{"formula": "monoclinic hafnium oxide", "case": "Cr substitutional on Hf, charge -2, spin 2, about C1 symmetry, nucleus: O with 3 Hf at 2.05 to 2.17 Å, 2.76 Å from the atom with the most spin", "xc": "HSE", "smallest-magnitude principal value of the ¹⁷O hyperfine tensor [MHz]": -2.94, "intermediate-magnitude principal value of the ¹⁷O hyperfine tensor [MHz]": -3.07, "¹⁷O principal hyperfine coupling constant (largest in magnitude) [MHz]": -5.78, "core-polarization contribution to the ¹⁷O isotropic hyperfine coupling constant [MHz]": 0.42}
{"formula": "alpha-quartz SiO2", "sg": "P3221", "case": "Al on Si's site next to a vacancy of O, charge 0, spin 1/2, about C1 symmetry, nucleus: O with 2 Si at 1.60 to 1.62 Å, 1.6 Å from the atom with the most spin, the higher in isotropic coupling's size of 2 such", "xc": "HSE", "remark": "this charge is never the stable one", "smallest-magnitude principal value of the ¹⁷O hyperfine tensor [MHz]": -65.1, "intermediate-magnitude principal value of the ¹⁷O hyperfine tensor [MHz]": -65.8, "¹⁷O principal hyperfine coupling constant (largest in magnitude) [MHz]": -90.9, "core-polarization contribution to the ¹⁷O isotropic hyperfine coupling constant [MHz]": 5.36}